SmMnB$_{2}$ (Pnma), compare: mixture
functional: PBEsol
remark: 4f moments left out
maximum local magnetic moment (PBEsol): 0.00 Bohr magnetons